Simulation summary

When Cs3Tm11Te18 in C2/m is calculated with r2SCAN+rVV10 shifted to the HSE06 gap, the refractive index in the long-wavelength limit is 2.69, the electronic contribution to the dielectric constant is 7.23, the index of refraction at 589 nm is 3.11, the Δn(λ → ∞) is 0.112, the refractive-index anisotropy at 589 nm is 0.216 and the threshold energy for direct absorption of 1 per micrometer is 2.04 eV. When Ba2O2F2 in C2/m is calculated with r2SCAN shifted to the HSE06 gap, the refractive index in the long-wavelength limit is 1.63, the electronic contribution to the dielectric constant is 2.65, the index of refraction at 589 nm is 1.64, the Δn(λ → ∞) is 0.074, the refractive-index anisotropy at 589 nm is 0.075 and the constringence is 61. We ran r2SCAN shifted to the HSE06 gap on α-stannous tungstate and found that its refractive index in the long-wavelength limit is 2.50, its electronic contribution to the dielectric constant is 6.24, its index of refraction at 589 nm is 2.76, its Δn(λ → ∞) is 0.221, its refractive-index anisotropy at 589 nm is 0.345 and its threshold energy for direct absorption of 1 per micrometer is 2.24 eV. When PaRbBr5 in C2/c is calculated with r2SCAN+rVV10 shifted to the HSE06 gap, the refractive index in the long-wavelength limit is 1.77, the electronic contribution to the dielectric constant is 3.13, the index of refraction at 589 nm is 1.80, the Δn(λ → ∞) is 0.058, the refractive-index anisotropy at 589 nm is 0.063 and the constringence is 35. We ran r2SCAN shifted to the HSE06 gap on NpNa2CsF6 in R3 and found that its refractive index in the long-wavelength limit is 1.51, its electronic contribution to the dielectric constant is 2.28, its index of refraction at 589 nm is 1.52, its Δn(λ → ∞) is 0.008, its refractive-index anisotropy at 589 nm is 0.012 and its constringence is 44. We ran r2SCAN+rVV10 shifted to the HSE06 gap on TaLiCl6 in P-31m and found that its refractive index in the long-wavelength limit is 1.94, its electronic contribution to the dielectric constant is 3.77, its index of refraction at 589 nm is 2.02, its Δn(λ → ∞) is 0.039, its refractive-index anisotropy at 589 nm is 0.043 and its constringence is 16. When NbSr3LiO6 in R-3c is calculated with r2SCAN shifted to the HSE06 gap, the refractive index in the long-wavelength limit is 1.94, the electronic contribution to the dielectric constant is 3.76, the index of refraction at 589 nm is 1.98, the Δn(λ → ∞) is 0.004, the refractive-index anisotropy at 589 nm is 0.006 and the constringence is 32. When CsSnICl2 in P21/m is calculated with r2SCAN+rVV10 shifted to the HSE06 gap, the refractive index in the long-wavelength limit is 2.05, the electronic contribution to the dielectric constant is 4.20, the index of refraction at 589 nm is 2.21, the Δn(λ → ∞) is 0.476, the refractive-index anisotropy at 589 nm is 0.753 and the threshold energy for direct absorption of 1 per micrometer is 3.11 eV.